DFT results

Q: What does r2SCAN+rVV10 give for the reaction [C4H9S]* + MoO2Cl2 → Cl* + [C4H9S]MoO2Cl at a full inhibitor layer of butanethiol (bound by BuSH + F* → C4H9S* + HF; 4.2 per nm²) on amorphous HfO2 with 6.7 F per nm² (1.19 nm² cell) (remark: not checked against measurements; one patch of a glass that a learned potential made; the slab has a lower form)?
A: The reaction energy with the products still adsorbed, referenced to the separated reactants is -0.85 eV and the reaction energy from the separated reactants to the separated products is 0.29 eV.

Task: estimate the r2SCAN+rVV10 result for the reaction Cl* + MoOCl4 → MoOCl5* (bound by one of its O in the place of that Cl) on alpha-cristobalite SiO2(101) with a surface Cl concentration of 4.9 atoms nm⁻² (1.63 nm² cell) (remark: not checked against measurements).
Answer: reaction energy with the products still adsorbed, referenced to the separated reactants -0.19 eV